Calculations on conduction electrons in half-Heusler HoPdBi with r²SCAN with spin–orbit coupling (remark: The undoped crystal's own electrons and holes change the coefficient by 10 μV/K or more up to 10¹⁹ per cm³ at 300 K, up to 10²⁰ at 600 K and up to 10²⁰ at 900 K, and the second set's often at heavier doping and lower temperature too. Those values hang on the gap, and on giving electrons and holes the same relaxation time. In the DFT code and without spin-orbit coupling, HSE06 gives these bands a gap of 0.15 eV) yield a highest power factor normalised by the relaxation time at room temperature of 23 ×10¹⁰ W/(m K² s), a highest power factor normalised by the relaxation time at 600 K of 59 ×10¹⁰ W/(m K² s) and a highest power factor normalised by the relaxation time at 900 K of 97 ×10¹⁰ W/(m K² s). With r²SCAN with spin–orbit coupling, we obtain for holes in CuPt-ordered Ga2AsP [R3m] a highest power factor normalised by the relaxation time at room temperature with a Seebeck coefficient of magnitude no less than 100 microvolts per K of 6.6 ×10¹⁰ W/(m K² s) and a highest power factor normalised by the relaxation time at 600 K with a Seebeck coefficient of magnitude no less than 100 microvolts per K of 30 ×10¹⁰ W/(m K² s). With HSE06 with spin–orbit coupling, we obtain for free holes in Sn(SCN)F [Pnma] a highest power factor normalised by the relaxation time at room temperature of 12 ×10¹⁰ W/(m K² s), a highest power factor normalised by the relaxation time at 600 K of 29 ×10¹⁰ W/(m K² s) and a highest power factor normalised by the relaxation time at 900 K of 39 ×10¹⁰ W/(m K² s). Calculations on conduction electrons in LaTa<sub>3</sub>O<sub>9</sub> [Pnma] with r²SCAN with spin–orbit coupling yield a highest power factor normalised by the relaxation time at room temperature of 21 ×10¹⁰ W/(m K² s), a highest power factor normalised by the relaxation time at 600 K of 34 ×10¹⁰ W/(m K² s) and a highest power factor normalised by the relaxation time at 900 K of 46 ×10¹⁰ W/(m K² s). Calculations on conduction electrons in BaSn<sub>3</sub>O<sub>4</sub> [P-62c] with HSE06 with spin–orbit coupling yield a highest power factor normalised by the relaxation time at room temperature with a Seebeck coefficient of magnitude no less than 100 microvolts per K of 11 ×10¹⁰ W/(m K² s). Calculations on free holes in CdSnAsP [R3m] with r²SCAN with spin–orbit coupling (remark: The undoped crystal's own electrons and holes change the coefficient by 10 μV/K or more up to 10²⁰ per cm³ at 300 K, up to 10²⁰ at 600 K and up to 10²⁰ at 900 K, and the second set's often at heavier doping and lower temperature too. Those values, of which some even have their sign reversed, hang on the overlap, and on giving electrons and holes the same relaxation time. r2SCAN can close a real gap. HSE06 gives these bands a gap of 0.05 eV) yield a highest power factor normalised by the relaxation time at room temperature of 7.5 ×10¹⁰ W/(m K² s), a highest power factor normalised by the relaxation time at 600 K of 21 ×10¹⁰ W/(m K² s) and a highest power factor normalised by the relaxation time at 900 K of 33 ×10¹⁰ W/(m K² s). With HSE06 with spin–orbit coupling, we obtain for conduction electrons in rock-salt CsH [Fm-3m] a highest power factor normalised by the relaxation time at room temperature of 11 ×10¹⁰ W/(m K² s), a highest power factor normalised by the relaxation time at 600 K of 31 ×10¹⁰ W/(m K² s) and a highest power factor normalised by the relaxation time at 900 K of 56 ×10¹⁰ W/(m K² s). With HSE06 with spin–orbit coupling, we obtain for conduction electrons in C<sub>4</sub>H<sub>14</sub>Li<sub>2</sub>O<sub>12</sub>P<sub>4</sub> [C2/c] a highest power factor normalised by the relaxation time at room temperature of 3.6 ×10¹⁰ W/(m K² s), a highest power factor normalised by the relaxation time at 600 K of 9.8 ×10¹⁰ W/(m K² s) and a highest power factor normalised by the relaxation time at 900 K of 16 ×10¹⁰ W/(m K² s). Calculations on free holes in Sr<sub>3</sub>SiO [Imma] with HSE06 with spin–orbit coupling yield a highest power factor normalised by the relaxation time at room temperature with a Seebeck coefficient of magnitude no less than 100 microvolts per K of 7.4 ×10¹⁰ W/(m K² s). Calculations on electrons in BaAl2Sb2O7 [R32] with r²SCAN with spin–orbit coupling yield a highest power factor normalised by the relaxation time at room temperature of 15 ×10¹⁰ W/(m K² s), a highest power factor normalised by the relaxation time at 600 K of 28 ×10¹⁰ W/(m K² s) and a highest power factor normalised by the relaxation time at 900 K of 39 ×10¹⁰ W/(m K² s). Calculations on conduction electrons in Ta<sub>2</sub>O<sub>5</sub> [C2] with r²SCAN with spin–orbit coupling yield a highest power factor normalised by the relaxation time at room temperature of 11 ×10¹⁰ W/(m K² s), a highest power factor normalised by the relaxation time at 600 K of 33 ×10¹⁰ W/(m K² s) and a highest power factor normalised by the relaxation time at 900 K of 52 ×10¹⁰ W/(m K² s). With r²SCAN with spin–orbit coupling, we obtain for holes in Cu2ZnGeSe2S2 [Fmm2] (remark: The undoped crystal's own electrons and holes change the coefficient by 10 μV/K or more up to 10¹⁸ per cm³ at 600 K and up to 10¹⁹ at 900 K, and the second set's often at heavier doping and lower temperature too. Those values, of which some even have their sign reversed, hang on the gap, and on giving electrons and holes the same relaxation time. r2SCAN usually makes a gap too narrow. HSE06 gives these bands a gap of 1.13 eV) a highest power factor normalised by the relaxation time at room temperature of 14 ×10¹⁰ W/(m K² s), a highest power factor normalised by the relaxation time at 600 K of 46 ×10¹⁰ W/(m K² s) and a highest power factor normalised by the relaxation time at 900 K of 75 ×10¹⁰ W/(m K² s).